| Formula | Method | Remark | Result | expt. |
|---|---|---|---|---|
| C(0001) [P6_3/mmc]/Ba3Nb2O8(0001) [R-3m] interface | r²SCAN+rVV10 | - | shortest distance across 3.21 Å; interface dipole 0.121 eV | - |
| I-42d CuAlSe2(103) on R-3m Sr3V2O8(01-15) | r²SCAN+rVV10 with HSE06 band edges | - | valence offset (film less substrate) 3.65 eV; conduction offset (film less substrate) 0.730 eV | - |
| InP–In0.0625Al0.375Ga0.5625As heterointerface grown on InP(110) | HSE06 + SOC | - | electron barrier from the first layer into the second 0.0253 eV; hole barrier from the first layer into the second -0.395 eV; theoretical first layer's gap 1.38 eV; theoretical second layer's gap 1.01 eV | - |
| RbNdS2(10-11) [R-3m]/Si(110) [Fd-3m] interface | r²SCAN+rVV10 | - | work of separation 0.974 J/m²; shortest distance across 2.22 Å; interface dipole -2.55 eV | - |
| YSi(010) [Cmcm]/CaCrO4(100) [I4_1/amd] interface | r²SCAN+rVV10 | this method failed a lab check: work of separation | work of separation 2.28 J/m² | - |
| GaSb/AlSb on In0.6875Ga0.3125As(110) | HSE06 + SOC | - | electron barrier from the first layer into the second -0.0782 eV; hole barrier from the first layer into the second 0.400 eV; theoretical first layer's gap 0.531 eV; theoretical second layer's gap 0.853 eV | the interface of GaSb with AlSb: conduction band offset 0.5 eV (in size, superlattice, photoemission), valence band offset 0.4 eV (GaSb's edge is the higher, superlattice) |
| Pm-3m YAg(111) on P63/mmc InSe(0001), fit 2 | r²SCAN+rVV10 | - | shortest distance across 2.61 Å; interface dipole -2.77 eV | - |
| Ga0.6875Al0.3125N–Ga0.875Al0.125N heterointerface grown on ZnO(0001) | HSE06 + SOC | this method failed a lab check: barrier for holes | hole barrier from the first layer into the second -0.101 eV | - |
| NbN(100) [Fm-3m]/CaS(100) [Fm-3m] interface | r²SCAN+rVV10 | - | shortest distance across 2.50 Å; interface dipole 0.526 eV | - |
| AlInAs2(112) [P-4m2] [zincblende (110)]/B6As(10-11) [R-3m] interface | r²SCAN+rVV10 | - | work of separation 1.91 J/m²; shortest distance across 2.14 Å; interface dipole -0.741 eV | - |
| Bi2Al4O9(010) [Pbam]/SrTiO3(110) [Pm-3m] heterojunction | r²SCAN+rVV10 with HSE06 band edges | - | valence offset (film less substrate) -0.284 eV; conduction offset (film less substrate) 0.240 eV | - |
| Ti6O(0001) [P-31c]/BaSi2O5(100) [Pnma] | r²SCAN+rVV10 with HSE06 band edges | this method failed a lab check: a barrier's change between two metals on one substrate | electron barrier 0.606 eV; hole barrier 6.07 eV | - |